Computed values

r²SCAN on r²SCAN+rVV10 geometries run on a free-standing (010) film of 6 cation layers cut from polar orthorhombic (Pca21) HfO2, polar axis c, 2×1 cell, bare, doped with 2 N for O and 1 O vacancy per 53 Å² cell, dopants in the outermost cation layer at the face with the higher vacuum level before doping (remark: the same calculation in r2SCAN+rVV10 missed its lab check; the doped film is only metastable with the dopants in the middle; includes a rearrangement of a face with the dopants in the middle) finished: segregation energy from the film's middle (negative if favorable) = -0.122 eV per N
r²SCAN on r²SCAN+rVV10 geometries run on unsupported (101̄0) nanosheet of 6 cation layers taken from the wurtzite polymorph of ZnO (P6_3mc), 2×1 supercell, non-passivated, 2 N_O and 1 V_O in each 34 Å² cell, dopants placed in the second cation layer (remark: the same calculation in r2SCAN+rVV10 missed its lab check; unsure, as the film's gap is nearly or fully closed in r2SCAN+rVV10 with the dopants in the middle) finished: segregation energy from the film's middle (negative if favorable) = -0.229 eV per N